DFT results

Calculations on CrYNdN<sub>4</sub> in P2<sub>1</sub>/m, monoclinic with r²SCAN yield a hole effective mass along [010] of 0.69 m_0, a hole band mass in a direction inclined at 7° to [100] of 3.5 m_0 and a hole effective mass at 7° from the normal to the ab plane of 5.3 m_0.